Simulation summary

In the lab, undoped HfSiO4 (amorphous) shows a band gap of 6.0 eV. We ran r2SCAN+rVV10 on Zn on the Si site (Zn_Si) in zircon-type HfSiO₄ (1/8 substitution) and found that its calculated widest gap near the Fermi level is 5.570 eV and its calculated gap between filled and empty levels is 0.142 eV.
When a neutral O vacancy defect (Vac_O) (3-fold site) in β-UCdO₄ (24-atom supercell) is calculated with N12, the calculated widest gap near the Fermi level is 1.649 eV and the calculated gap between filled and empty levels is 0.000 eV.
We ran MS2 on Ba on the Y site (Ba_Y) in YAgSe₂ [P4̄2₁m, #113] (25% Ba-doped) and found that its calculated widest gap near the Fermi level is 1.160 eV and its calculated gap between filled and empty levels is 0.000 eV.
When Cr substituting for In in InNbO4 [P2/c] (1 in 4) is calculated with hybrid DFT (HSE06), the calculated widest gap near the Fermi level is 4.171 eV, the calculated gap between filled and empty levels is 4.171 eV, the net spin moment of the cell is 3 μB and the largest spin moment on one atom is 2.643 μB.
We ran hybrid DFT (HSE06) on Sb on the Si site (Sb_Si) (site 5 of 5) in CaSi₂O₅ [P1̄, #2] (1/8 substitution) and found that its calculated widest gap near the Fermi level is 2.562 eV, its calculated gap between filled and empty levels is 1.852 eV, its net spin moment of the cell is 1 μB and its largest spin moment on one atom is 0.231 μB.
When SnPtS₄ [P3m1, #156] is calculated with HSE06@PBE, the calculated widest gap near the Fermi level is 1.357 eV and the calculated gap between filled and empty levels is 1.357 eV.
We ran hybrid DFT (HSE06) on Zr on the Sc site (Zr_Sc) in LiSc₂RuO₆ [P2₁/c, #14] (1/8 substitution) (remark: not the ground state; doubtful) and found that its calculated widest gap near the Fermi level is 1.226 eV.
We ran hybrid DFT (HSE06) on Si on the Li site (Si_Li) in LiLa₂FeO₆ [R3̄, #148] (1/4 substitution) (remark: not the ground state) and found that its calculated widest gap near the Fermi level is 2.640 eV, its calculated gap between filled and empty levels is 2.640 eV, its net spin moment of the cell is 15 μB and its largest spin moment on one atom is 3.357 μB.
When a neutral K self-interstitial (Kᵢ) in K₂NiBr₅ [I4mm, #107] (32-atom supercell) is calculated with DFT (r2SCAN), the calculated widest gap near the Fermi level is 0.264 eV and the calculated gap between filled and empty levels is 0.018 eV.
When a two-dimensional structure of In₂Ga₄Te₅Se is calculated with hybrid DFT (HSE06), the calculated widest gap near the Fermi level is 2.173 eV and the calculated gap between filled and empty levels is 2.173 eV.
When a neutral N vacancy defect (Vac_N) (next to 2 Al, 3 In and 1 Sc) in Sc₄In₃AlN₈ [Pm, #6] (32-atom supercell) is calculated with hybrid DFT (HSE06), the calculated widest gap near the Fermi level is 1.217 eV and the calculated gap between filled and empty levels is 0.000 eV.
We ran HSE03 on a neutral Cu-on-S antisite (next to 3 Cr and 1 Cu) in CuGaCr4S8 [F-43m] (28-atom cell) (remark: not the ground state; doubtful: the moment doesn't fit the electron count, so bands are partly filled on this k-mesh) and found that its calculated widest gap near the Fermi level is 0.784 eV, its calculated gap between filled and empty levels is 0.000 eV, its net spin moment of the cell is 24.5 μB and its largest spin moment on one atom is 3.258 μB.
We ran DD-r2SCANH on Se on the S site (Se_S) in Al₂SiS [I4̄2d, #122] (25% Se-doped) and found that its calculated widest gap near the Fermi level is 1.918 eV and its calculated gap between filled and empty levels is 1.918 eV.
We ran DD-PBE0 on Zn₃Si₃WO₁₂ [R3, #146] and found that its calculated widest gap near the Fermi level is 7.106 eV and its calculated gap between filled and empty levels is 7.106 eV.
When a neutral K vacancy defect (Vac_K) in KCaAs [P4/nmm, #129] (24-atom supercell) is calculated with hybrid DFT (HSE06), the calculated widest gap near the Fermi level is 1.486 eV, the calculated gap between filled and empty levels is 0.376 eV, the net spin moment of the cell is 1 μB and the largest spin moment on one atom is 0.290 μB.
When a neutral Te self-interstitial (Teᵢ) in Sc₂Te₃ [C2/m, #12] (30-atom supercell) is calculated with hybrid DFT (HSE06), the calculated widest gap near the Fermi level is 0.875 eV and the calculated gap between filled and empty levels is 0.875 eV.